Computed values

CoInGe (P4/nmm) was studied in PBEsol, where its ΔE$_{f}$ equals -0.1 eV atom⁻¹.

Within MACE-MPA-0 (machine-learned potential), HfS$_{2}$ (No. 166) (remark: doubtful: it includes the strain energy of another functional's geometry) is found to have a ΔE$_{f}$ of -1.6 eV atom⁻¹.

CdZn$_{5}$S$_{4}$Te$_{2}$ (No. 146) was studied in r²SCAN, where its ΔE$_{f}$ equals -0.8 eV atom⁻¹.

Cu$_{2}$AuAl (No. 123) was studied in SCAN (remark: doubtful: it includes the strain energy of another functional's geometry), where its ΔE$_{f}$ equals -0.3 eV atom⁻¹.

Within r²SCAN, In$_{3}$Bi$_{3}$Te$_{5}$Se (No. 8) is found to have a ΔE$_{f}$ of -0.3 eV atom⁻¹.

LaBiTe (No. 129) was studied in r²SCAN, where its ΔE$_{f}$ equals -1.4 eV atom⁻¹.

Ta7Co6 (R-3m) was studied in r²SCAN (remark: doubtful: it includes the strain energy of another functional's geometry), where its ΔE$_{f}$ equals -0.2 eV atom⁻¹.

Sr$_{4}$Ag$_{6}$AlGa (No. 42) was studied in r²SCAN, where its ΔE$_{f}$ equals -0.3 eV atom⁻¹.

Within vdW-DF-C09, Al4B3Sb3As4 (R3m) (remark: doubtful: it includes the strain energy of another functional's geometry) is found to have a ΔE$_{f}$ of 0.0 eV atom⁻¹.

La2ScAlO6 (P-6m2) was studied in HSE06, where its ΔE$_{f}$ equals -3.1 eV atom⁻¹.

Within PBEsol, Ni2BiSbO8 (Imm2) is found to have a ΔE$_{f}$ of -1.0 eV atom⁻¹.

Hf$_{4}$TiSe$_{8}$Te$_{2}$ (No. 156) was studied in TM (remark: doubtful: it includes the strain energy of another functional's geometry), where its ΔE$_{f}$ equals -1.2 eV atom⁻¹.